Simulation summary

At the DFT-r2SCAN level, Mg6Cu16Si7 (Fm-3m) shows an rms atomic displacement of magnesium per Cartesian direction at 298 K of 0.098 Å, an rms atomic displacement of copper per Cartesian direction at 298 K of 0.086 Å and an rms atomic displacement of silicon per Cartesian direction at 298 K of 0.078 Å.